Simulation summary

According to SevenNet-l3i5 (machine-learned potential), BaSrTaNbO$_{6}$ in F$\bar{4}$3m, No. 216 (remark: doubtful: the cell and its end members may not have kept one structure) has a mixing enthalpy with respect to Fm$\bar{3}$m Ba$_{2}$TaNbO$_{6}$ and Fm$\bar{3}$m Sr$_{2}$TaNbO$_{6}$ of 3.393 meV per atom.